At the r2SCANh level, Ti7RuO16 (Immm) shows a net magnetic moment μ of 0.00 μ_B/atom.
According to r2SCAN meta-GGA, Ti5GaSb2 (I4/mcm) has a net magnetic moment μ of 0.00 μ_B/atom.
According to r2SCAN meta-GGA, Bi2CdO6Ti (No. 146) has a net magnetic moment μ of 0.00 μ_B/atom.
At the r2SCAN+rVV10 level, rock-salt calcium telluride shows a net magnetic moment μ of 0.00 μ_B/atom.
At the r2SCAN meta-GGA level, Sr2LuNbO6 (P21/c) shows a net magnetic moment μ of 0.00 μ_B/atom.
According to r2SCAN meta-GGA, Al8BC5 (No. 166) has a net magnetic moment μ of 0.00 μ_B/atom.
At the r2SCAN meta-GGA level, rubidium niobate (No. 12) shows a net magnetic moment μ of 0.00 μ_B/atom.
At the r2SCAN meta-GGA level, AlCu2Ho6 (No. 71) (remark: 4f moments left out) shows a net magnetic moment μ of 0.00 μ_B/atom.
According to HSEsol, Ag8In7Se8TcTe8 (No. 5) has a net magnetic moment μ of 0.00 μ_B/atom.
According to r2SCAN meta-GGA, FeGa3Sc (No. 221) (remark: the magnetic order is undecided) has a net magnetic moment μ of 0.00 μ_B/atom.
At the r2SCAN meta-GGA level, potassium tetrathiophosphate (No. 62) shows a net magnetic moment μ of 0.00 μ_B/atom.
At the r2SCAN+rVV10 level, OSrTeZn (No. 186) shows a net magnetic moment μ of 0.00 μ_B/atom.
According to r2SCAN meta-GGA, B6C2La3N (No. 12) has a net magnetic moment μ of 0.00 μ_B/atom.
At the r2SCAN meta-GGA level, AuLaP2Zn (No. 8) shows a net magnetic moment μ of 0.00 μ_B/atom.
According to DFT (PBEsol), CuGe64 (No. 166) has a net magnetic moment μ of 0.00 μ_B/atom.
According to r2SCAN meta-GGA, BiCu5Y12 (No. 71) has a net magnetic moment μ of 0.05 μ_B/atom.
According to r2SCAN+rVV10, ZrZnAl2 (P4/mmm) has a net magnetic moment μ of 0.00 μ_B/atom.
According to r2SCAN+rVV10, Br4ORbW (No. 12) has a net magnetic moment μ of 0.00 μ_B/atom.
At the HSEsol level, AsIn31S16Se32 (No. 8) shows a net magnetic moment μ of 0.00 μ_B/atom.
According to r2SCAN+rVV10, calcium thiosilicate (No. 62) has a net magnetic moment μ of 0.00 μ_B/atom.
At the r2SCAN meta-GGA level, BiO3Y (No. 9) shows a net magnetic moment μ of 0.00 μ_B/atom.
At the DFT (PBEsol) level, HgIr2Tb2 (No. 15) (remark: 4f moments left out) shows a net magnetic moment μ of 0.00 μ_B/atom.
According to HSE06+D3, Sb4Te3Se3 (Cm) has a net magnetic moment μ of 0.00 μ_B/atom.
At the r2SCAN meta-GGA level, Li5Nb6O18 (No. 1) (remark: the magnetic order is undecided) shows a net magnetic moment μ of 0.03 μ_B/atom.
According to r2SCAN meta-GGA, Hf3La4O12 (No. 148) has a net magnetic moment μ of 0.00 μ_B/atom.
According to DFT (PBEsol), Ba15Hf16MnO48 (No. 107) (remark: the magnetic order is undecided) has a net magnetic moment μ of 0.06 μ_B/atom.
At the r2SCAN+rVV10 level, L10 GaTi shows a net magnetic moment μ of 0.00 μ_B/atom.
According to r2SCAN meta-GGA, Ba5Nb5O17 (No. 71) has a net magnetic moment μ of 0.00 μ_B/atom.
According to r2SCAN meta-GGA, V2CrRe (Fm-3m) has a net magnetic moment μ of 0.14 μ_B/atom.
According to r2SCAN meta-GGA, Cu3O6Pd (No. 10) (remark: the magnetic order is undecided) has a net magnetic moment μ of 0.24 μ_B/atom.
According to r2SCAN+D4, Al7SbC32N16H32Br24 (C2) has a net magnetic moment μ of 0.00 μ_B/atom.
At the r2SCAN meta-GGA level, KC8 (Fddd) shows a net magnetic moment μ of 0.00 μ_B/atom.